Q: What does rev-vdW-DF2 give for Sn3GeO8 [Immm]?
A: The net magnetic moment μ is 0.0 μB per atom.

Task: estimate the r2SCAN result for Ni2N [Pnnm] (remark: the magnetic order is undecided).
Answer: net magnetic moment μ 0.0 μB per atom

Task: estimate the r²SCAN+rVV10 result for SiSe [C2/m].
Answer: net magnetic moment μ 0.0 μB per atom

Task: estimate the r2SCAN result for Sc9Al3O2 [P-3m1].
Answer: net magnetic moment μ 0.3 μB per atom

Task: estimate the r²SCAN+rVV10 result for TmAgTe2 [P-421m] (remark: 4f moments left out).
Answer: net magnetic moment μ 0.0 μB per atom

Task: estimate the r2SCAN result for V3Cr3Si2 [R32].
Answer: net magnetic moment μ 0.0 μB per atom

Task: estimate the HSE06 result for Ni2SiO4 spinel.
Answer: net magnetic moment μ 0.0 μB per atom

Q: What does r2SCAN give for CaHf2P3 [P-3m1]?
A: The net magnetic moment μ is 0.0 μB per atom.

Task: estimate the r2SCAN result for NiPd5 [P4/mmm].
Answer: net magnetic moment μ 0.4 μB per atom

Q: What does r²SCAN+rVV10 give for Pt2InSe3 [P-3m1]?
A: The net magnetic moment μ is 0.0 μB per atom.

Q: What does r²SCAN+rVV10 give for OF2 [Aea2]?
A: The net magnetic moment μ is 0.0 μB per atom.

Q: What does r2SCAN give for Ni5Pt6Sn [Immm]?
A: The net magnetic moment μ is 0.5 μB per atom.

Q: What does r2SCAN give for Nb2Co3Ge [P63/mmc]?
A: The net magnetic moment μ is 1.1 μB per atom.

Q: What does r²SCAN+rVV10 give for Chevrel Mo3Se4?
A: The net magnetic moment μ is 0.0 μB per atom.

Q: What does r2SCAN give for Bi31MnO32Se16 [P4mm] (remark: the magnetic order is undecided)?
A: The net magnetic moment μ is 0.1 μB per atom.

Q: What does r2SCAN give for ReCu63 [Fm-3m]?
A: The net magnetic moment μ is 0.0 μB per atom.

Task: estimate the r2SCAN result for HgPb3 [P4/mmm].
Answer: net magnetic moment μ 0.0 μB per atom

Task: estimate the r²SCAN+rVV10 result for Sc5AsS4 [C2/m].
Answer: net magnetic moment μ 0.0 μB per atom

Q: What does r²SCANh give for Ni5ZrO4(BO3)2 [Pnma]?
A: The net magnetic moment μ is 0.0 μB per atom.

Q: What does PBEsol give for orthorhombic Y2TiO5 [Pnma]?
A: The net magnetic moment μ is 0.0 μB per atom.

Task: estimate the r²SCAN+rVV10 result for Cu2ZnSiTeS3 [Cm].
Answer: net magnetic moment μ 0.0 μB per atom

Q: What does r²SCAN+rVV10 give for Li4Ba3As4 [Immm]?
A: The net magnetic moment μ is 0.0 μB per atom.

Task: estimate the r2SCAN result for NdNi4Si [Cmmm] (remark: 4f moments left out).
Answer: net magnetic moment μ 0.0 μB per atom

Q: What does r2SCAN give for Ba16LaAg8Sc7O32 [I4/mmm]?
A: The net magnetic moment μ is 0.0 μB per atom.